O vacancy with added H and Cl near the interface of nitrided SiO2 on the polar faces of 4H-SiC, 0.9 Å into the amorphous SiO2 from interface 1, the Si face, (0001), of 4H-SiC against nitrided SiO2; HISS (remark: one site in one model; shallow levels aren't counted); stable charge across the gap of 4H-SiC: 0.00 e